Task: estimate the PBEsol result for Pd₂AgSn (Fm-3m).
Answer: formation energy -0.4 eV/atom